Simulation summary

Ni2AsSe2, sheet, two layers, parallel, Se over Se / DFT (LDA) / electronic DOS in a window of about ±0.2 eV centered on the Fermi energy: 0.550 states/eV per atom